Simulation summary

* Na5H5B6O14 in P-1: r2SCAN, on the structure from r2SCAN, of the electrons alone, at long wavelengths refractive index n (r2SCAN) 1.537, Δn (r2SCAN) 0.160